Task: estimate the r2SCAN result for Rb3Ca2NpO6 [C2/m, no. 12].
Answer: magnetic moment at the Np site 1.85 μB

Task: estimate the r2SCAN result for Zr6NiRu5 [Immm, no. 71] (remark: metallic, and in good metals electrons carry most of the heat).
Answer: bulk/shear modulus ratio 2.37, longitudinal sound velocity 5.62 km/s, shear sound velocity 2.92 km/s, Debye sound velocity vD 3.27 km/s, θ_Debye 377 K and amorphous limit of the lattice thermal conductivity 0.96 W/mK